Simulation summary

Within r2SCAN, interstitial H near the GeO2/Ge(001) interface (1.7 Å into the amorphous GeO2 from interface 1, bonded to 1 O at charge +1, bonded to 1 H at charge -1, Fermi level at the VBM of Ge, against H2 molecules) (remark: one site in one model; its rebonding leaves an atom further out short of a bond; the defect moves or rebonds away from this site; its depth differs with its charge; not checked against measurements) is found to have an E^f (q = -1) of 0.53 eV.

Within optB88-vdW//rev-vdW-DF2, CH3N adsorbed on the Si-terminated CoSi2(111) surface (remark: the same calculation in rev-vdW-DF2 missed its lab check) is found to have a formation energy referenced to gas-phase CH4, NH3 and H2 of 1.03 eV.

cyclic CH2CH2CHCHCH adsorbed on the Si-terminated HfSi(210) surface (lattice parameters b < c < a) was studied in r2SCAN+rVV10//rev-vdW-DF2 (remark: the same calculation in rev-vdW-DF2 missed its lab check), where its formation energy referenced to gas-phase CH4 and H2 equals 5.20 eV.

CHOH adsorbed on Rh(111) already carrying 3.0 CH2CHCH2 adsorbates per square nanometre (cell cross-section 1.01 nm^2) was studied in optB88-vdW//rev-vdW-DF2 (remark: the same calculation in rev-vdW-DF2 missed its lab check on clean surfaces), where its formation energy referenced to gas-phase CH4, H2O and H2 equals 1.30 eV and its adsorption energy penalty vs. the clean surface (positive = weaker binding) equals 0.10 eV.

Within rev-vdW-DF2, Ru(tmm) adsorbed on Al-terminated RuAl(100) (tmm: trimethylenemethane) (remark: this method missed its lab check) is found to have a formation energy with Ru(s), CH4(g) and H2(g) as reference states of 3.99 eV.

Within RPBE//rev-vdW-DF2, SiH3SiH2 adsorbed on Mo(110) already carrying 2.9 (CH3)3CN adsorbates per square nanometre (cell cross-section 1.75 nm^2) (remark: the same calculation in rev-vdW-DF2 missed its lab check on clean surfaces; an adsorbed state may be short-lived) is found to have a formation energy referenced to gas-phase SiH4 and H2 of -0.84 eV.

C2H5 adsorbed on Si-terminated tetragonal MoSi2(112) was studied in rev-vdW-DF2 (remark: this method missed its lab check), where its formation energy referenced to gas-phase CH4 and H2 equals 0.22 eV.

Within HISS, the F_O defect in a-In-Zn-O (In/Zn = 1/5) (O site with nearest neighbors before doping at 1.96, 1.98, 2.00 Å (Zn) and 2.23 Å (In), EC − EF = 0, energies referred to ½F2 and ½O2) (remark: a learned potential made the glass; not checked against measurements; one site in one model) is found to have a defect formation energy E^f[X^q] for q = +1 of -0.67 eV.

F on O's site in amorphous In-Ga-Zn oxide (In:Ga:Zn = 2:1:1) (at an O site originally bonded to Ga at 1.86 Å, Ga at 1.90 Å, In at 2.05 Å, Fermi level at the conduction band minimum, against ½F2 and ½O2) was studied in HSE06 (remark: a learned potential made the glass; not checked against measurements; one site in one model; includes a lasting rearrangement of the glass), where its defect formation energy E^f[X^q] for q = -1 equals -0.50 eV.

Within rev-vdW-DF2, CCHCCHCO on Ir(111) (remark: this method missed its lab check) is found to have a formation energy referenced to gas-phase CH4, H2O and H2 of 5.49 eV.

Within DD-PBE0, chlorine interstitial defect in a-In-Zn-O, In/Zn = 2/1 (at a site where it rests at charge -1 as a chloride ion, with Cl bonded to Zn at 2.41 Å, Zn at 2.56 Å, In at 2.70 Å, In at 2.72 Å, In at 2.97 Å, Fermi level at the conduction band minimum, against ½Cl2) (remark: a learned potential made the glass; not checked against measurements; one site in one model) is found to have a defect formation energy E^f[X^q] for q = -1 of -0.43 eV.

interstitial O in amorphous Ga-Zn oxide (Ga:Zn = 1:1) (at a site where it rests at charge 0 as a peroxide ion, with O bonded to Zn at 2.02 Å, Ga at 2.04 Å, Zn at 2.25 Å, and O bonded to Zn at 1.99 Å, Zn at 2.02 Å, Fermi level at the conduction band minimum, against ½O2) was studied in r2SCAN (remark: a learned potential made the glass; not checked against measurements, and a related check on crystals missed; one site in one model), where its defect formation energy E^f[X^q] for q = 0 equals 0.77 eV and its defect formation energy E^f[X^q] for q = -2 equals -1.67 eV.